Simulation summary

Stillinger-Weber (force field) run on Mo3Te5Se, atomically thin sheet (remark: doubtful: the cell and its end members may not have kept one structure) finished: mixing enthalpy ΔH_mix with respect to MoTe2 and MoSe2 in the same 2D structure = 9.566 meV atom⁻¹
PBEsol run on Mo3TeSe5, atomically thin sheet (remark: doubtful: it includes the strain energy of another functional's geometry) finished: mixing enthalpy ΔH_mix with respect to MoTe2 and MoSe2 in the same 2D structure = 6.737 meV atom⁻¹
revPBE run on ordered MoTe0.5Se1.5, atomically thin sheet (remark: doubtful: it includes the strain energy of another functional's geometry) finished: mixing enthalpy ΔH_mix with respect to MoTe2 and MoSe2 in the same 2D structure = -21.66 meV atom⁻¹